Calculated properties

MgHg$_2$Se$_3$ (Imm2), H in an interstitial position, at the defect's most favorable μ limit by r2SCAN+rVV10 with HSE06 band edges => defect formation enthalpy with the Fermi energy at midgap 0.95 eV
Tb$_3$Cu$_3$Sb$_4$ (I$\bar{4}$3d), (100)-oriented surface, terminated by a half layer of Tb$_2$Cu$_2$, with 2 Sb beneath by r2SCAN meta-GGA => surface formation energy 1.2 J m-2